Simulation summary

r2SCAN gives an oxygen substitutional on nitrogen in Y5N (R-3m, rhombohedral) (substituted fraction x = 1/4) a density of states within about 0.4 eV of the Fermi level of 1.066 states/eV per atom.